low-density a-InGaZnO4 model with ρ = 5.24 g·cm⁻³, Ga atom (bonded to 3 O and 1 H; to 4 O without the defect; 1.78 Å from the defect) at an O vacancy holding one H (charge +1; as H on metal; the missing O was bonded to 2 Ga and 2 Zn; nearest metals Ga at 1.8 Å, Ga at 1.9 Å, Zn at 2.6 Å, Zn at 3.3 Å and Zn at 3.6 Å) by r2SCAN (remark: not checked against measurements; a learned potential made the glass; without the cell's charged background, about 0.2 eV higher per unit of positive charge; with the core hole its sign may differ) → Ga 1s XPS binding energy shift (initial-state approximation) referenced to the mean of all Ga sites in the defect-free film 0.72 eV, defect-induced initial-state shift in the Ga 1s binding energy of the same atom 0.58 eV